| crystal | space group | method | mean electron effective mass [electron masses] |
|---|---|---|---|
| Ag1 Cd1 Cu1 S4 Si1 | I-4 | HSE06 | 0.22 |